DFT results

A surface Zr atom (bonded to 7 O, and to Cl of the adsorbate; 1.4 Å below the adsorbate-free surface's top heavy atom) beside the adsorbed product of the step HfCl3* → HfCl2* + Cl* (earlier: HfCl4 dissociates at its bond to Cl) on bare (1̄11) surface of monoclinic ZrO₂ (coverage 0.75 × 10¹⁴ cm⁻²) was studied in r²SCAN ΔSCF on r²SCAN+rVV10 geometries (remark: its lab check passed, but had no case like this; the product may have lower forms; less sure for a transition metal in a compound), where its core-level Zr 3d5/2 binding-energy shift (relative to the substrate's own line) equals -0.01 eV, its initial-state part of the Zr 3d5/2 shift (relative to the substrate's own line) equals -0.06 eV and its final-state (screening) part of the Zr 3d5/2 shift (relative to the substrate's own line) equals 0.05 eV.

A Zr atom (in Cl2Zr; bonded to 2 Cl, and to 4 O of the surface) of the adsorbed product of the step O-H* + O-ZrCl3* → (O)2ZrCl2* + HCl (earlier: ZrCl4 binds at O-H and loses Cl as HCl) on hydroxylated α-Al₂O₃(0001) surface with 15.3 bridging OH groups per nm² (coverage 0.73 × 10¹⁴ cm⁻²) was studied in r²SCAN ΔSCF on r²SCAN+rVV10 geometries (remark: not checked against measurements; the product may have lower forms; less sure for a transition metal in a compound), where its core-level Zr 3d5/2 binding-energy shift (relative to Zr bonded to 4 Cl in gaseous ZrCl4) equals -3.59 eV, its initial-state part of the Zr 3d5/2 shift (relative to Zr bonded to 4 Cl in gaseous ZrCl4) equals -2.79 eV and its final-state (screening) part of the Zr 3d5/2 shift (relative to Zr bonded to 4 Cl in gaseous ZrCl4) equals -0.80 eV.

Within r²SCAN ΔSCF on r²SCAN+rVV10 geometries, a Zr atom (in Cl3Zr; bonded to 3 Cl, and to 2 O of the surface) of the adsorbed product of the step O-SiMe3* + ZrCl4 → O-ZrCl3* + SiMe3Cl (earlier: SiMe3(NMe2) binds at O-H and loses NMe2 as HNMe2) on silanol-terminated SiO₂ (α-cristobalite, (101) face) with 4.9 single ≡Si–OH sites per nm² (coverage 0.61 × 10¹⁴ cm⁻²) (remark: not checked against measurements; the product may have lower forms; less sure for a transition metal in a compound) is found to have a core-level Zr 3d5/2 binding-energy shift (relative to Zr bonded to 4 Cl in gaseous ZrCl4) of -0.89 eV, an initial-state part of the Zr 3d5/2 shift (relative to Zr bonded to 4 Cl in gaseous ZrCl4) of -0.32 eV and a final-state (screening) part of the Zr 3d5/2 shift (relative to Zr bonded to 4 Cl in gaseous ZrCl4) of -0.57 eV.

Within r²SCAN ΔSCF on r²SCAN+rVV10 geometries, a Zr atom (bonded to 4 F) of gaseous zirconium tetrafluoride (ZrF4) (isolated molecule) (remark: its lab check passed, but lacked some of these elements; less sure for a transition metal in a compound) is found to have a core-level Zr 3d5/2 binding-energy shift (relative to Zr bonded to 4 Cl in gaseous ZrCl4) of 1.30 eV, an initial-state part of the Zr 3d5/2 shift (relative to Zr bonded to 4 Cl in gaseous ZrCl4) of -0.27 eV and a final-state (screening) part of the Zr 3d5/2 shift (relative to Zr bonded to 4 Cl in gaseous ZrCl4) of 1.57 eV.

Within r²SCAN ΔSCF on r²SCAN+rVV10 geometries, a Zr atom (in C9H17N2Zr; bonded to 2 N and 5 C, and to 3 Ir of the surface) of reacted ZrCp(NMe2)3 (split into C9H17N2Zr (on Ir) and C2H6N (on Ir)) on clean (111) surface of iridium (coverage 0.98 × 10¹⁴ cm⁻²) (remark: not checked against measurements; other products may be lower; less sure for a transition metal in a compound) is found to have a core-level Zr 3d5/2 binding-energy shift (relative to Zr bonded to 3 N and 5 C in gaseous ZrCp(NMe2)3, after adding the adsorbate-free surface's work function) of 0.18 eV, an initial-state part of the Zr 3d5/2 shift (relative to Zr bonded to 3 N and 5 C in gaseous ZrCp(NMe2)3, after adding the adsorbate-free surface's work function) of 2.65 eV and a final-state (screening) part of the Zr 3d5/2 shift (relative to Zr bonded to 3 N and 5 C in gaseous ZrCp(NMe2)3, after adding the adsorbate-free surface's work function) of -2.47 eV.

Within r²SCAN ΔSCF on r²SCAN+rVV10 geometries, a Zr atom (bonded to 3 N and 5 C, and to N of the surface) of intact adsorbed ZrCp(NMe2)3 on amorphous Si₃N₄ surface with 4.3 NH₂ and 4.3 NH groups per nm² (coverage 0.86 × 10¹⁴ cm⁻²) (remark: not checked against measurements; one small patch, and a learned potential made the glass; the surface is metastable, as it has a lower form; partly dissociated, with a bond stretched by over 18%; a bond of the surface opens; less sure for a transition metal in a compound) is found to have a core-level Zr 3d5/2 binding-energy shift (relative to Zr bonded to 3 N and 5 C in gaseous ZrCp(NMe2)3) of 0.08 eV, an initial-state part of the Zr 3d5/2 shift (relative to Zr bonded to 3 N and 5 C in gaseous ZrCp(NMe2)3) of 1.02 eV and a final-state (screening) part of the Zr 3d5/2 shift (relative to Zr bonded to 3 N and 5 C in gaseous ZrCp(NMe2)3) of -0.94 eV.

A Zr atom (bonded to 3 N and 5 C) of gaseous (cyclopentadienyl)tris(dimethylamido)zirconium (ZrCp(NMe2)3) (molecule in isolation) was studied in r²SCAN ΔSCF on r²SCAN+rVV10 geometries (remark: its lab check passed, but lacked some of these elements; less sure for a transition metal in a compound), where its core-level Zr 3d5/2 binding-energy shift (relative to Zr bonded to 4 Cl in gaseous ZrCl4) equals -3.89 eV, its initial-state part of the Zr 3d5/2 shift (relative to Zr bonded to 4 Cl in gaseous ZrCl4) equals -3.31 eV and its final-state (screening) part of the Zr 3d5/2 shift (relative to Zr bonded to 4 Cl in gaseous ZrCl4) equals -0.58 eV.

A Zr atom (bonded to 4 N, and to 3 Ru of the surface) of intact adsorbed Zr(NMe2)4 on Ru(0001) with 1 ML of H in fcc sites (coverage 0.99 × 10¹⁴ cm⁻²) was studied in r²SCAN ΔSCF on r²SCAN+rVV10 geometries (remark: not checked against measurements; partly dissociated, with a bond stretched by over 18%; a bond of the surface opens; less sure for a transition metal in a compound), where its core-level Zr 3d5/2 binding-energy shift (relative to Zr bonded to 4 N in gaseous Zr(NMe2)4, after adding the adsorbate-free surface's work function) equals 0.10 eV, its initial-state part of the Zr 3d5/2 shift (relative to Zr bonded to 4 N in gaseous Zr(NMe2)4, after adding the adsorbate-free surface's work function) equals 2.22 eV and its final-state (screening) part of the Zr 3d5/2 shift (relative to Zr bonded to 4 N in gaseous Zr(NMe2)4, after adding the adsorbate-free surface's work function) equals -2.12 eV.